Calculated properties

HSE06 (partly with r2SCAN force constants) + T-matrix and Boltzmann transport run on β-Ga2O3 in C2/m, interstitial C, charge +4, no free-carrier scattering, 1e20 defects/cm³, axes b < c < a (remark: the same calculation in r2SCAN missed its lab check on dopants that give free carriers; the defect's scattering is probably a little low; rough, as a distortion around the defect is nearly unstable) finished: lattice contribution to the thermal conductivity parallel to a at 300 K = 6.82 W/m·K, κ_L along b at 300 K = 9.95 W/m·K, κ_ph (⊥ ab, T = 300 K) = 9.13 W/m·K
r2SCAN+rVV10//rev-vdW-DF2 run on Si2Cl6* dissociation to 2 SiCl3* on the Si termination of NiSi2(111), precovered with 15.6 Si per nm², slab area 1.15 × 10⁻¹⁴ cm² per cell (remark: the same calculation in rev-vdW-DF2 missed its lab check on clean surfaces' barriers; a lower path, on which other bonds change too, may exist; only an estimate, as no saddle converged; the clean surface's value is doubtful; further bonds break past the saddle; it binds differently on the clean surface) finished: coverage-induced shift of the transition-state energy from its clean-surface value, both relative to the gas phase = 1.52 eV
HSE06-D3(BJ) on r2SCAN+rVV10 geometries run on bilayer of GaSe-type GaInS2 (S-Ga-In-S from the bottom) on HfSe2 sliding from AbC AccA to AbC BaaB stacking, stacking notation starts at the bottom, capitals mark anions, common in-plane lattice imposed on the layers (remark: not checked against measurements) finished: change in the electrostatic potential step (top vacuum minus bottom vacuum) = -40.0 mV, 2D switchable OOP polarization (half the absolute change in dipole moment per area) = 0.177 pC/m
r2SCAN on HSE06 geometries run on wurtzite GaN in P63mc, Be on Ga's site next to Mn on Ga's site, charge -1, spin 2, about Cs symmetry, nucleus: Ga with 4 N at 1.93 to 1.95 Å, 3.19 Å from the atom with the most spin, mean of 2 alike (remark: the isotropic part lacks core polarization; in a test radical the isotropic part was over 25% off the all-electron value) finished: Fermi contact term for ⁶⁹Ga = 12.8 MHz, ⁶⁹Ga anisotropic hyperfine parameter b (A∥ = a + 2b) = 0.76 MHz
PW6B95-D3(BJ)//ωB97X-D3(BJ) run on the gas-phase abstraction Sc(Me-amd)3 + H → Sc(CH3NC(CH3)NCH2)(Me-amd)2 + H2, Me-amd: N,N'-dimethylacetamidinate (remark: the same calculation in ωB97M-V missed its lab check on transition metals' reaction enthalpies) finished: ΔH_rxn at 298 K = -84.7 kJ mol⁻¹
LAK on r2SCAN geometries run on InAlP2 (P-4m2) doped with cadmium to 3.4×10²⁰ cm⁻³ (3.12% of the indium sites), non-SOC calculation, ordered alloy host at its undoped r2SCAN lattice constants, periodic neutral impurity array (remark: not checked against measurements) finished: doping-induced valence band edge shift (aligned at the host cores) = 0.077 eV, unfolded weight at the valence band edge E_v = 85 %, Cd character at the top of the valence band = 3.8 %, CBM shift upon doping, with host-core alignment = 0.029 eV, CBM spectral weight = 99 %, Cd character of the CBM = 0.6 %
rev-vdW-DF2//r2SCAN+rVV10 run on Ge(100)-(2×1), with one H on each dimer atom, etch step (*Ge)GeF3 + HF(g) + NH3(g) → *GeH + GeF4(g) + NH3(g) (HF breaking the last Ge-Ge back bond, with NH3 as the proton's relay; once the site has reacted with 2 HF), 1.28 nm² cell (remark: not checked against measurements) finished: energy change on co-adsorbing the two unreacted molecules (negative means bound) = -1.17 eV
LAK ΔSCF on r2SCAN geometries run on TiN(001)/monoclinic ZrO2(010)/TiN(001) capacitor with excess oxygen (5.5 atoms/nm²), N atom (bonded to 1 C at 1.32 Å and 5 Ti at 2.26 to 2.46 Å; bonded to the added C; in the electrode's outer plane) at interstitial C (1.3 Å outside the electrode's outer plane) in a stack (remark: atoms' shifts narrowly missed their lab check; one small model of the interface) finished: N 1s BE (vs. E_F, calibrated to one measured line) = 398.00 eV, shift in the nitrogen 1s binding energy from its average in the interior of the electrode in the structure without the defect = 0.88 eV
optB88-vdW//rev-vdW-DF2 run on CH3OH* dissociation to CH2OH* and H* on Ir(111) with 1.9 preadsorbed methylcyclopentadienyl groups per nm², slab area 1.61 × 10⁻¹⁴ cm² per cell (remark: the same calculation in rev-vdW-DF2 missed its lab check on clean surfaces' barriers; any barrier to entering the layer is left out) finished: energy of the activated complex relative to the reactant in the gas phase = 0.26 eV
r2SCAN meta-GGA run on amorphous In-Ga-Zn oxide (In:Ga:Zn = 1:4:1), O atom (neighbours Ga at 1.84 Å (which has 4 O), Zn at 1.99 Å (4 O), In at 2.11 Å (6 O); 2.58 Å from the defect) at an O vacancy (charge 0; the missing O was bonded to 2 Ga and 1 Zn; nearest metals Ga at 1.5 Å, Ga at 1.6 Å, Zn at 2.2 Å, Zn at 3.6 Å and Zn at 3.6 Å) (remark: not checked against measurements; a learned potential made the glass; with the core hole its sign may differ) finished: O 1s binding energy shift in the initial-state approximation, relative to the O mean in the pristine film = -0.15 eV, initial-state ΔBE(O 1s) vs. the same atom without the defect = 0.62 eV
HSE06 hybrid DFT run on low quartz (SiO2), oxygen vacancy next to a hydrogen interstitial defect (V_O–H_i), spin state with total moment 0 μB for defect charge +1 and 1 μB for defect charge 0 (remark: one charge is never the lowest (negative U); one vibration describes it poorly; such values missed their lab check) finished: dimensionless Huang–Rhys coupling constant S for the defect relaxing in charge state +1 from its charge 0 geometry = 81, ħΩ (charge +1, +1/0 configuration coordinate) = 33 meV, ħΩ (charge 0, +1/0 configuration coordinate) = 18 meV, PL band width W(0 K) for hole capture by the 0 state = 0.55 eV
r2SCAN+rVV10 run on amorphous SiBCN with 8% H (modelled as Si28B24N54C8H10), reaction B-N + CH3OH → B-OCH3 + H-N of one molecule with one B-N bond, at one 1.44 Å bond picked as typical, with the attacked B bonded to 2 N and 1 C, and the leaving N to 2 B and 1 Si at angles of 117° and 121° to the bond (remark: the glass is a bond-switching model; other bonds change too; this glass's gap and easiest reactions may be those of defects; counted from a lower form of the glass) finished: ΔE_ZPE (free gas + empty glass → pre-reactive complex) = 0.06 eV
harmonic transition-state theory on optB88-vdW//rev-vdW-DF2 run on dissociation of adsorbed Rh(C2H4) into Rh* and C2H4* on Rh(100) (remark: the same calculation in rev-vdW-DF2 missed its lab check on barriers; an earlier saddle may be higher) finished: log₁₀ of the forward rate constant k_f (s⁻¹) at 200 °C = 8.6, log₁₀ of the forward rate constant k_f (s⁻¹) at 300 °C = 9.3, log₁₀ of the forward rate constant k_f (s⁻¹) at 400 °C = 9.7, log10(k_rev/s⁻¹) at 300 °C, per site at unit coverages = 10.2
DD-PBE0 on HSE06 geometries run on A-type La2O3, yttrium atom occupying a lanthanum lattice site next to an yttrium atom occupying a lanthanum lattice site (YLa–YLa), charge +1, spin 1/2, about Cs symmetry, nucleus: La with 7 O at 2.36 to 2.69 Å, 2.64 Å from the atom with the most spin (remark: the isotropic part lacks core polarization) finished: isotropic HFCC for lanthanum-139 = -14.4 MHz, anisotropic ¹³⁹La hyperfine coupling constant b (A∥ = a + 2b) = -1.10 MHz
rev-vdW-DF2 run on ZnBr2 (CdI2 type) on SnSe2 as a parallel bilayer in the eclipsed AbC AbC stacking, stacking notation starts at the bottom, capitals mark anions, common in-plane lattice imposed on the layers (remark: not checked against measurements; sensitive to the choice of valence shells) finished: d_int (distance between the layers' facing atomic planes) = 3.173 Å
r2SCAN ΔSCF on HSE06 geometries run on Si2N2O on (001)-oriented Si, Si atom (bonded to 4 N at 1.70 to 1.84 Å; 1.9 Å from the defect's centre; 3.6 Å into the amorphous Si2N2O from the other interface) at an N vacancy (charge +1; 4.6 Å into the amorphous Si2N2O from the interface) in a stack (remark: atoms' shifts narrowly missed their lab check; one small model of the interface; the frozen core made Si's shifts 12% too large in test molecules) finished: Si 2p core-level shift relative to the same atom in the defect-free structure = 0.38 eV
PBE0-D3(BJ)/SMD//B3LYP-D4 run on the aqueous cleavage of the Si-Si bond of SiF3-Si(OH)3 (a cluster model of silicon) by water, 3 further explicit waters, in pure water, associative path (remark: this method missed its lab check) finished: Gibbs energy of activation at 25 °C taken as the largest increase from the reactants or any preceding minimum = 93.2 kJ mol⁻¹, log₁₀(k_TST/s⁻¹) per bond (pure H₂O, 25 °C) = -3.5
r2SCAN+rVV10 run on a bilayer of ZrSSe (S-Zr-Se from the bottom) on ZrSe2 sliding from AbC AbC to AbC BcA stacking, sites lettered from the bottom, anions in capitals, strained to a common lattice (remark: not checked against measurements) finished: lattice constant a = 3.761 Å, isotropic in-plane strain imposed on the ZrSe2 layer = -0.80 %, equibiaxial strain of the ZrSSe layer, stacked S-Zr-Se from the bottom = 0.75 %, magnitude of the vacuum-level difference across a freestanding ZrSSe layer on this lattice = 0.086 V, change in the electrostatic potential step (top vacuum minus bottom vacuum) = -59.9 mV, 2D switchable OOP polarization (half the absolute change in dipole moment per area) = 0.265 pC/m
HSE06 hybrid DFT run on wurtzite ZnO in P63mc, #186, osmium atom occupying a zinc lattice site (OsZn), lowest formation energy configuration for each q (remark: not checked against measurements) finished: P_min (q = +2, E_F at VBM), lowest principal value of the elastic dipole tensor P_ij (P > 0 for expansion) = 7.3 eV, median eigenvalue of P_ij for q = +2 and E_F = E_v (positive = lattice expansion) = 12.1 eV, largest principal elastic dipole component, q = +2, Fermi level referenced to and set at the VBM (positive sign for lattice dilation) = 12.1 eV
r2SCAN meta-GGA run on Zr on Ti's site in amorphous Ru50Ti50, mean over sites (remark: this method missed its lab check; a learned potential made the glass; some hops don't start from their lowest state; only 1 site gave a value; sites were chosen for an easy hop of the host's atom) finished: relative activation energy for vacancy hopping vs Ti (barrier difference less binding) = -0.68 eV
PBEsol on HSE06 geometries run on HfZrO4 in Pc, #7, strontium atom occupying a hafnium lattice site next to a tantalum atom occupying a hafnium lattice site (SrHf–TaHf), polar orthorhombic phase, Hf and Zr in alternate (001) planes, charge -2, spin 1/2, about C1 symmetry, nucleus: Zr with 7 O at 2.07 to 2.23 Å, 3.44 Å from the atom with the most spin (remark: hardly checked against measurements for such a metal; the isotropic part is numerically unsure by about 3 MHz; the isotropic part lacks core polarization) finished: ⁹¹Zr isotropic hyperfine coupling constant = -6.97 MHz
LAK on r2SCAN geometries run on amorphous indium-zinc oxide (1:3 In:Zn), Zn atom (neighbours O at 1.94, 1.98 and 1.99 Å; H at 1.64 Å; nearest metal Zn at 2.80 Å; 1.64 Å from the defect) at an O vacancy holding one H (charge -1; as H on metal; the missing O was bonded to 1 In and 3 Zn; nearest metals Zn at 1.9 Å, Zn at 2.0 Å, Zn at 2.1 Å, In at 2.2 Å and Zn at 3.1 Å) (remark: such values missed their lab check; a learned potential made the glass; it may ionize in a larger cell; metals trap two of the electrons, and in HSE06 such forms are almost never as stable as charge +1) finished: ⁶⁷Zn NQCC (C_Q) = -15.8 MHz, quadrupolar asymmetry = 0.17
RPBE on r2SCAN geometries run on IrSi in Pnma, Al on Si's site (remark: not checked against measurements) finished: heat of solution of aluminum (references: bulk Al and bulk Si) = 0.20 eV
BEEF-vdW on rescaled rev-vdW-DF2 geometries run on Ga at one Ti site 2.2 Å deep in the TiN(100) slab (remark: the same calculation in rev-vdW-DF2 missed its lab check on pure metals) finished: energy change on replacing one titanium atom with gallium drawn from gaseous GaH3 less 3/2 H2, the removed atom going to solid titanium = 3.06 eV, segregation energy ΔE_seg referenced to a like site 4.2 Å beneath the surface (negative values favour this site) = 0.11 eV